First-principles data

surface-hydroxylated m-HfO2(-111) (2.3 OH_t and 2.3 OH_br per nm²), Ru atom (in C8H10O2Ru; bonded to 6 C, and to O of the surface) of the adsorbed product of the step Ru(dmbd)(CO)3 → Ru(dmbd)(CO)2* + CO (dmbd = 2,3-dimethylbutadiene), coverage 0.76 per nm² / PBEsol ΔSCF on r²SCAN+rVV10 geometries (remark: its lab check passed, but had no case like this; its calibration, in a metal, may not carry over; the product may have lower forms; less sure for a transition metal in a compound) / binding energy Eb of the ruthenium 3d5/2 level with respect to the vacuum level of the surface without adsorbates (calibrated to one measured line): 286.09 eV